Calculated properties

r²SCAN gives a Ga atom (neighbours O at 1.79, 1.85 and 1.90 Å; nearest metal Ga at 3.00 Å; 1.89 Å from the defect) with the most spin in its sphere at an O vacancy (charge +1; the missing O was bonded to 1 In, 1 Ga and 2 Zn; nearest metals Ga at 1.9 Å, Zn at 2.2 Å, Zn at 2.3 Å, In at 2.4 Å and Zn at 3.3 Å) in amorphous InGaZnO4 (remark: a learned potential made the glass; it may ionize in a larger cell; this form is never the stable one in HSE06) a net s spin on the atom (in its PAW sphere) of 0.082 electrons, a net p spin on the atom (in its PAW sphere) of 0.097 electrons and a net d spin on the atom (in its PAW sphere) of 0.008 electrons.